At the CAM-B3LYP level, Ba2WO3F4 (Cc, no. 9) shows a calculated energy band gap of 8.4 eV.

According to hybrid DFT (HSE06), the (110) intermetallic MgScIrNi surface (F-43m, no. 216) (6.6 Å thick layer) has a calculated energy band gap of 0.0 eV.